{"compound": "ceria (CeO2)", "space_group": "Fm-3m", "system": "temperature: 300", "method": "Boltzmann equation in PBEsol", "PBEsol-BTE ⟨κ_lat⟩ at 300 K [W m-1 K-1]": 15.25, "lowest directional κ_L at 300 K from the PBEsol phonon Boltzmann transport equation [W m-1 K-1]": 15.25, "PBEsol-BTE phonon thermal conductivity anisotropy factor (maximum/minimum) at T = 300 K": 1.00, "phonon ⟨Γ/ω⟩ at 300 K (PBEsol, BTE) [%]": 2.09, "relative contribution of phonon coherences to the lattice thermal conductivity at 300 K (BTE, PBEsol) [%]": 3.12, "experimental value": "thermal conductivity 11.5 W/(m K) (ceramic, 311 K, not fully dense, bulk density 6.20 g/cm3, high vacuum apparatus)"}
{"compound": "chalcopyrite ZnGeP2", "space_group": "I-42d", "system": "temperature: 300", "method": "Boltzmann equation in PBEsol", "PBEsol-BTE ⟨κ_lat⟩ at 300 K [W m-1 K-1]": 40.63, "lowest directional κ_L at 300 K from the PBEsol phonon Boltzmann transport equation [W m-1 K-1]": 40.57, "PBEsol-BTE phonon thermal conductivity anisotropy factor (maximum/minimum) at T = 300 K": 1.00, "phonon ⟨Γ/ω⟩ at 300 K (PBEsol, BTE) [%]": 0.59, "relative contribution of phonon coherences to the lattice thermal conductivity at 300 K (BTE, PBEsol) [%]": 0.56, "experimental value": "thermal conductivity 36 W/(m K) (chalcopyrite, single crystal)"}
{"compound": "tetragonal TiSn4O10", "space_group": "P-421m, no. 113", "system": "temperature: 300", "method": "Boltzmann equation in PBEsol", "PBEsol-BTE ⟨κ_lat⟩ at 300 K [W m-1 K-1]": 5.97, "lowest directional κ_L at 300 K from the PBEsol phonon Boltzmann transport equation [W m-1 K-1]": 5.06, "PBEsol-BTE phonon thermal conductivity anisotropy factor (maximum/minimum) at T = 300 K": 1.27, "phonon ⟨Γ/ω⟩ at 300 K (PBEsol, BTE) [%]": 3.01, "relative contribution of phonon coherences to the lattice thermal conductivity at 300 K (BTE, PBEsol) [%]": 15.96}
{"compound": "orthorhombic Ba2ZnS3", "space_group": "Pnma, no. 62", "system": "temperature: 300", "method": "Boltzmann equation in PBEsol", "PBEsol-BTE ⟨κ_lat⟩ at 300 K [W m-1 K-1]": 1.94, "lowest directional κ_L at 300 K from the PBEsol phonon Boltzmann transport equation [W m-1 K-1]": 1.62, "PBEsol-BTE phonon thermal conductivity anisotropy factor (maximum/minimum) at T = 300 K": 1.42, "phonon ⟨Γ/ω⟩ at 300 K (PBEsol, BTE) [%]": 2.19, "relative contribution of phonon coherences to the lattice thermal conductivity at 300 K (BTE, PBEsol) [%]": 7.81}
{"compound": "monoclinic Hf3SnO8", "space_group": "P2, no. 3", "system": "temperature: 300, grain: 20", "method": "Boltzmann equation in PBEsol", "PBEsol-BTE ⟨κ_lat⟩ at 300 K [W m-1 K-1]": 9.19, "lowest directional κ_L at 300 K from the PBEsol phonon Boltzmann transport equation [W m-1 K-1]": 6.69, "PBEsol-BTE phonon thermal conductivity anisotropy factor (maximum/minimum) at T = 300 K": 1.62, "phonon ⟨Γ/ω⟩ at 300 K (PBEsol, BTE) [%]": 1.45, "relative contribution of phonon coherences to the lattice thermal conductivity at 300 K (BTE, PBEsol) [%]": 3.52, "mean phonon thermal conductivity κ_ph at 300 K and 20 nm grain size from the Boltzmann transport equation with PBEsol force constants [W m-1 K-1]": 3.75}
{"compound": "cubic HgTe", "space_group": "F-43m, no. 216", "system": "temperature: 300", "method": "Boltzmann equation in PBEsol", "remark": "without scattering by electrons", "PBEsol-BTE ⟨κ_lat⟩ at 300 K [W m-1 K-1]": 1.97, "lowest directional κ_L at 300 K from the PBEsol phonon Boltzmann transport equation [W m-1 K-1]": 1.97, "PBEsol-BTE phonon thermal conductivity anisotropy factor (maximum/minimum) at T = 300 K": 1.00, "experimental value": "thermal conductivity 2 W/(m K) (298 K, undoped)"}
{"compound": "half-Heusler TiNiSn", "space_group": "F-43m", "system": "temperature: 300, grain: 20", "method": "Boltzmann equation in PBEsol", "PBEsol-BTE ⟨κ_lat⟩ at 300 K [W m-1 K-1]": 17.34, "lowest directional κ_L at 300 K from the PBEsol phonon Boltzmann transport equation [W m-1 K-1]": 17.34, "PBEsol-BTE phonon thermal conductivity anisotropy factor (maximum/minimum) at T = 300 K": 1.00, "phonon ⟨Γ/ω⟩ at 300 K (PBEsol, BTE) [%]": 0.60, "relative contribution of phonon coherences to the lattice thermal conductivity at 300 K (BTE, PBEsol) [%]": 0.00, "mean phonon thermal conductivity κ_ph at 300 K and 20 nm grain size from the Boltzmann transport equation with PBEsol force constants [W m-1 K-1]": 4.15, "experimental value": "thermal conductivity 6.9 W/(m K) (half-Heusler, 298 K, cast, lattice part, electronic part subtracted by Wiedemann-Franz)"}
{"compound": "tetragonal ordered Mg0.5Zn0.5S", "space_group": "P-4m2, no. 115", "system": "temperature: 300", "method": "Boltzmann equation in PBEsol", "PBEsol-BTE ⟨κ_lat⟩ at 300 K [W m-1 K-1]": 16.76, "lowest directional κ_L at 300 K from the PBEsol phonon Boltzmann transport equation [W m-1 K-1]": 14.95, "PBEsol-BTE phonon thermal conductivity anisotropy factor (maximum/minimum) at T = 300 K": 1.18, "phonon ⟨Γ/ω⟩ at 300 K (PBEsol, BTE) [%]": 1.19, "relative contribution of phonon coherences to the lattice thermal conductivity at 300 K (BTE, PBEsol) [%]": 0.72}